Simulation summary

Q: What does rev-vdW-DF2 give for the band of the symmetric Si-O stretch of O bonded to two Si (mixed with the motion of the slab's own bonds; rock of CH2 bonded to C and Si; one mode per cell) at the reacting site before the step O-H* + O-Si(nPr)Cl2* → (O)2Si(nPr)Cl* + HCl (earlier: Si(nPr)Cl3 binds at O-H and loses Cl as HCl) on a-SiO2 surface at a coverage of 4.1 OH/nm² (supercell cross-section 1.5 nm²) (remark: not checked against measurements; one small patch, and a learned potential made the glass; less sure, as it couples to atoms that were held)?
A: The infrared band strength per cell for out-of-plane polarisation is 18 km/mol.